DFT results

monoclinic Lu4PAsSb2 [P2/m, monoclinic]
functional: PET-OMAD-S (machine-learned potential)
cell volume per atom: 24.1 A^3/atom

hexagonal ordered Ga0.5Al0.5Se [P-6m2, hexagonal], (0001) biaxial strain, ε = -2%
functional: PBEsol+D3(BJ)
cell volume per atom: 22.6 A^3/atom